1. aqueous conversion of [Zn(C4H5NO4)(H2O)3] (octahedral, singlet, ligand bound by 1 amine N and 2 carboxyl O) to [Zn(C4H5NO4)(H2O)2] (square pyramidal, singlet, ligand bound by 1 amine N and 2 carboxyl O), balanced by liquid water; ligand, in any protonation state: L-aspartate: PBE0-D3(BJ)/SMD//B3LYP-D4 with no outer waters (remark: not checked against measurements) standard free energy change ΔG° at 25 °C 3.9 kJ/mol
2. the aqueous conversion of [Si(H2SiO4)(H3SiO4)(OH)2]⁻ (tetrahedral, singlet, ligand bound by 2 O, protonated at O ×5) to [SiO(H3SiO4)2(OH)]⁻ (tetrahedral, singlet, ligand bound by 2 O, protonated at O ×6), balanced by liquid water; ligand, in any protonation state: silicate: PBE0-D3(BJ)/SMD//B3LYP-D4 with no outer waters (remark: not checked against measurements) standard free energy change ΔG° at 25 °C 13.6 kJ/mol
3. the aqueous conversion of [TiCl(OH)4]⁻ (trigonal bipyramidal, singlet) to [TiOCl(OH)2(H2O)2]⁻ (octahedral, singlet), balanced by liquid water: ωB97M-V/SMD//B3LYP-D4 with no outer waters (remark: not checked against measurements) standard free energy change ΔG° at 25 °C 20.4 kJ/mol
4. aqueous conversion of [RuF(OH)4(H2O)]²⁻ (octahedral, doublet) to [RuF(OH)4]²⁻ (square pyramidal, quartet), H₂O(l) used to balance the equation: ωB97M-V/SMD//B3LYP-D4 with no outer waters (remark: not checked against measurements) standard free energy change ΔG° at 25 °C 35.7 kJ/mol
5. the aqueous conversion of [SiO(C2H3NO2)(OH)2]²⁻ (tetrahedral, singlet, ligand bound by 1 O on N) to [Si(C2H3NO2)(OH)4]²⁻ (trigonal bipyramidal, singlet, ligand bound by 1 O on N), balanced by liquid water; ligand, in any protonation state: acetohydroxamate: ωB97M-V/SMD//B3LYP-D4 with no outer waters (remark: not checked against measurements) standard free energy change ΔG° at 25 °C 8.8 kJ/mol
6. aqueous conversion of [TiO(H2O)5]²⁺ (octahedral, singlet) to [TiO(H2O)6]²⁺ (pentagonal bipyramidal, singlet), H₂O(l) used to balance the equation: r2SCAN-D4/SMD//B3LYP-D4 with no outer waters (remark: not checked against measurements) standard free energy change ΔG° at 25 °C 27.1 kJ/mol
7. aqueous conversion of [VO(OH)2(H2O)2] (trigonal bipyramidal, doublet) to [V(OH)4] (tetrahedral, doublet), H₂O(l) used to balance the equation: LC-ωPBE-D3(BJ)/SMD//B3LYP-D4 with no outer waters (remark: not checked against measurements) standard free energy change ΔG° at 25 °C 18.0 kJ/mol
8. the aqueous conversion of [SbF4(H2O)]⁻ (distorted square pyramidal, singlet) to [SbF4]⁻ (seesaw, singlet), balanced by liquid water: LC-ωPBE-D3(BJ)/SMD//B3LYP-D4 with no outer waters (remark: not checked against measurements) standard free energy change ΔG° at 25 °C -18.8 kJ/mol
9. aqueous conversion of [LaCl2(H2O)7]⁺ (capped square antiprismatic, singlet) to [LaCl2(H2O)6]⁺ (dodecahedral, singlet), H₂O(l) used to balance the equation: r2SCAN-D4/SMD//B3LYP-D4 with no outer waters (remark: not checked against measurements) standard free energy change ΔG° at 25 °C 1.1 kJ/mol
10. aqueous conversion of [TiOF(H2O)4]⁺ (octahedral, singlet) to [TiF(OH)2(H2O)3]⁺ (octahedral, singlet), H₂O(l) used to balance the equation: ωB97M-V/SMD//B3LYP-D4 with 12 explicit outer waters and a learned potential's vibrations (remark: not checked against measurements; unsure by about 10 kJ/mol) standard free energy change ΔG° at 25 °C 19.0 kJ/mol
11. aqueous conversion of [Ni(C7H4O3)(H2O)4] (octahedral, triplet, ligand bound by 1 carboxyl O and 1 phenolic O) to [Ni(C7H4O3)(H2O)3] (square pyramidal, triplet, ligand bound by 1 carboxyl O and 1 phenolic O), balanced by liquid water; ligand, in any protonation state: salicylate: LC-ωPBE-D3(BJ)/SMD//B3LYP-D4 with no outer waters (remark: not checked against measurements) standard free energy change ΔG° at 25 °C 12.1 kJ/mol
12. aqueous conversion of [In(C3H6NO2)(H2O)4]²⁺ (octahedral, singlet, ligand bound by 1 amine N and 1 carboxyl O) to [In(C3H7NO2)(OH)(H2O)4]²⁺ (octahedral, singlet, ligand bound by 1 carboxyl O, protonated at amine N), balanced by liquid water; ligand, in any protonation state: L-alaninate: PBE0-D3(BJ)/SMD//B3LYP-D4 with no outer waters (remark: not checked against measurements) standard free energy change ΔG° at 25 °C 5.2 kJ/mol
13. aqueous conversion of [Ni(C6H8N3O2)(H2O)3]⁺ (octahedral, triplet, ligand bound by 1 amine N, 1 carboxyl O and 1 ring N, protonated at ring N) to [Ni(C6H8N3O2)(H2O)2]⁺ (square pyramidal, triplet, ligand bound by 1 amine N, 1 carboxyl O and 1 ring N, protonated at ring N), balanced by liquid water; ligand, in any protonation state: L-histidinate: r2SCAN-D4/SMD//B3LYP-D4 with no outer waters (remark: not checked against measurements) standard free energy change ΔG° at 25 °C 27.4 kJ/mol
14. aqueous conversion of [Cu(C6H4NO2)(H2O)4]⁺ (octahedral, doublet, ligand bound by 1 carboxyl O and 1 ring N) to [Cu(C6H4NO2)(H2O)3]⁺ (square pyramidal, doublet, ligand bound by 1 carboxyl O and 1 ring N), balanced by liquid water; ligand, in any protonation state: picolinate: ωB97M-V/SMD//B3LYP-D4 with no outer waters (remark: not checked against measurements) standard free energy change ΔG° at 25 °C -2.4 kJ/mol
15. aqueous conversion of [Pb(NO3)(OH)(H2O)2] (roughly square pyramidal, singlet, ligand bound by 2 O) to [Pb(NO3)(OH)(H2O)] (seesaw, singlet, ligand bound by 2 O), balanced by liquid water; ligand, in any protonation state: nitrate: ωB97M-V/SMD//B3LYP-D4 with no outer waters (remark: not checked against measurements) standard free energy change ΔG° at 25 °C -6.3 kJ/mol
16. aqueous conversion of [WO2(C2H3O2)(OH)2(H2O)]⁻ (distorted octahedral, singlet, ligand bound by 1 carboxyl O) to [WO2(C2H3O2)(OH)2]⁻ (trigonal bipyramidal, singlet, ligand bound by 1 carboxyl O), balanced by liquid water; ligand, in any protonation state: acetate: ωB97M-V/SMD//B3LYP-D4 with no outer waters (remark: not checked against measurements) standard free energy change ΔG° at 25 °C -0.4 kJ/mol
17. aqueous conversion of [WO2(C2H5O2)(OH)(H2O)] (distorted octahedral, singlet, ligand bound by 1 alcohol O and 1 alcohol OH, protonated at coordinated alcohol O) to [WO2(C2H5O2)(OH)] (trigonal bipyramidal, singlet, ligand bound by 1 alcohol O and 1 alcohol OH, protonated at coordinated alcohol O), balanced by liquid water; ligand, in any protonation state: ethylene glycol: LC-ωPBE-D3(BJ)/SMD//B3LYP-D4 with no outer waters (remark: not checked against measurements) standard free energy change ΔG° at 25 °C 7.1 kJ/mol
18. aqueous conversion of [In(C4H4O5)(H2O)3]⁺ (octahedral, singlet, ligand bound by 1 alcohol OH and 2 carboxyl O, protonated at coordinated alcohol O) to [In(C4H4O5)(H2O)4]⁺ (pentagonal bipyramidal, singlet, ligand bound by 1 alcohol OH and 2 carboxyl O, protonated at coordinated alcohol O), balanced by liquid water; ligand, in any protonation state: L-malate: ωB97M-V/SMD//B3LYP-D4 with no outer waters (remark: not checked against measurements) standard free energy change ΔG° at 25 °C 9.7 kJ/mol
19. aqueous conversion of [Pb(H3SiO4)(H2O)3]⁺ (distorted seesaw, singlet, ligand bound by 1 O, protonated at O ×3) to [Pb(H3SiO4)(H2O)2]⁺ (trigonal pyramidal, singlet, ligand bound by 1 O, protonated at O ×3), balanced by liquid water; ligand, in any protonation state: silicate: ωB97M-V/SMD//B3LYP-D4 with no outer waters (remark: not checked against measurements) standard free energy change ΔG° at 25 °C -3.9 kJ/mol
20. aqueous conversion of [Cr(C2H4NO2)(H2O)4]²⁺ (octahedral, quartet, ligand bound by 1 amine N and 1 carboxyl O) to [Cr(C2H5NO2)(OH)(H2O)4]²⁺ (octahedral, quartet, ligand bound by 1 carboxyl O, protonated at amine N), balanced by liquid water; ligand, in any protonation state: glycinate: r2SCAN-D4/SMD//B3LYP-D4 with no outer waters (remark: not checked against measurements) standard free energy change ΔG° at 25 °C -2.5 kJ/mol
21. aqueous conversion of [MoF5(H2O)] (octahedral, doublet) to [MoF5(H2O)2] (capped trigonal prismatic, doublet), H₂O(l) used to balance the equation: PBE0-D3(BJ)/SMD//B3LYP-D4 with no outer waters (remark: not checked against measurements) standard free energy change ΔG° at 25 °C 31.8 kJ/mol
22. aqueous conversion of [In(C4H4O5)(H2O)3]⁺ (octahedral, singlet, ligand bound by 1 alcohol OH and 2 carboxyl O, protonated at coordinated alcohol O) to [In(C4H5O5)(OH)(H2O)4]⁺ (octahedral, singlet, ligand bound by 1 carboxyl O, protonated at alcohol O and carboxyl O), balanced by liquid water; ligand, in any protonation state: L-malate: r2SCAN-D4/SMD//B3LYP-D4 with no outer waters (remark: not checked against measurements) standard free energy change ΔG° at 25 °C 18.7 kJ/mol
23. the aqueous conversion of [Sr(SO4)(H2O)7] (dodecahedral, singlet, ligand bound by 1 sulfuryl O) to [Sr(SO4)(H2O)5] (pentagonal bipyramidal, singlet, ligand bound by 2 sulfuryl O), balanced by liquid water; ligand, in any protonation state: sulfate: ωB97M-V/SMD//B3LYP-D4 with no outer waters (remark: not checked against measurements) standard free energy change ΔG° at 25 °C 0.5 kJ/mol
24. aqueous conversion of [Sn(C3H4N2)(OH)(H2O)2]⁺ (distorted seesaw, singlet, ligand bound by 1 ring N, protonated at ring N) to [Sn(C3H4N2)(OH)(H2O)]⁺ (trigonal pyramidal, singlet, ligand bound by 1 ring N, protonated at ring N), balanced by liquid water; ligand, in any protonation state: pyrazole: LC-ωPBE-D3(BJ)/SMD//B3LYP-D4 with no outer waters (remark: not checked against measurements) standard free energy change ΔG° at 25 °C -6.5 kJ/mol
25. aqueous conversion of [Sr(C6H4O2)(H2O)6] (distorted dodecahedral, singlet, ligand bound by 2 phenolic O) to [Sr(C6H4O2)(H2O)7] (capped square antiprismatic, singlet, ligand bound by 2 phenolic O), balanced by liquid water; ligand, in any protonation state: catecholate: PBE0-D3(BJ)/SMD//B3LYP-D4 with no outer waters (remark: not checked against measurements) standard free energy change ΔG° at 25 °C 5.3 kJ/mol
26. the aqueous conversion of [MgF(OH)(H2O)4] (distorted octahedral, singlet) to [MgF(OH)(H2O)3] (trigonal bipyramidal, singlet), balanced by liquid water: PBE0-D3(BJ)/SMD//B3LYP-D4 with no outer waters (remark: not checked against measurements) standard free energy change ΔG° at 25 °C -7.7 kJ/mol
27. the aqueous conversion of [Y(OH)(H2O)7]²⁺ (dodecahedral, singlet) to [Y(OH)(H2O)6]²⁺ (pentagonal bipyramidal, singlet), balanced by liquid water: LC-ωPBE-D3(BJ)/SMD//B3LYP-D4 with no outer waters (remark: not checked against measurements) standard free energy change ΔG° at 25 °C -1.1 kJ/mol
28. the aqueous conversion of [Hg(C2H3O2)(H2O)3]⁺ (roughly trigonal bipyramidal, singlet, ligand bound by 2 carboxyl O) to [Hg(C2H3O2)(H2O)4]⁺ (square pyramidal, singlet, ligand bound by 1 carboxyl O), balanced by liquid water; ligand, in any protonation state: acetate: ωB97M-V/SMD//B3LYP-D4 with no outer waters (remark: not checked against measurements) standard free energy change ΔG° at 25 °C 7.1 kJ/mol
29. aqueous conversion of [Hg(C2H3O2)(H2O)3]⁺ (tetrahedral, singlet, ligand bound by 1 carboxyl O) to [Hg(C2H3O2)(H2O)5]⁺ (octahedral, singlet, ligand bound by 1 carboxyl O), balanced by liquid water; ligand, in any protonation state: acetate: ωB97M-V/SMD//B3LYP-D4 with 12 explicit outer waters and a learned potential's vibrations (remark: not checked against measurements; unsure by about 10 kJ/mol; a structure keeps a stray imaginary mode) standard free energy change ΔG° at 25 °C 5.0 kJ/mol
30. aqueous conversion of [Ga(H2PO4)2(H2O)4]⁺ (octahedral, singlet, ligand bound by 2 phosphoryl O, protonated at phosphoryl O ×4) to [Ga(H2PO4)(H3PO4)(OH)(H2O)3]⁺ (octahedral, singlet, ligand bound by 2 phosphoryl O, protonated at phosphoryl O ×5), balanced by liquid water; ligand, in any protonation state: phosphate: PBE0-D3(BJ)/SMD//B3LYP-D4 with no outer waters (remark: not checked against measurements) standard free energy change ΔG° at 25 °C 2.7 kJ/mol
31. aqueous conversion of [As(HPO4)(OH)4]⁻ (trigonal bipyramidal, singlet, ligand bound by 1 phosphoryl O, protonated at phosphoryl O) to [AsO(H2PO4)(OH)3]⁻ (trigonal bipyramidal, singlet, ligand bound by 1 phosphoryl O, protonated at phosphoryl O ×2), balanced by liquid water; ligand, in any protonation state: phosphate: ωB97M-V/SMD//B3LYP-D4 with no outer waters (remark: not checked against measurements) standard free energy change ΔG° at 25 °C 9.5 kJ/mol
32. aqueous conversion of [Zr(C2H5NO2)(OH)2(H2O)4]²⁺ (distorted dodecahedral, singlet, ligand bound by 2 carboxyl O, protonated at amine N) to [Zr(C2H5NO2)(OH)2(H2O)3]²⁺ (octahedral, singlet, ligand bound by 1 carboxyl O, protonated at amine N), balanced by liquid water; ligand, in any protonation state: glycinate: r2SCAN-D4/SMD//B3LYP-D4 with no outer waters (remark: not checked against measurements) standard free energy change ΔG° at 25 °C 7.0 kJ/mol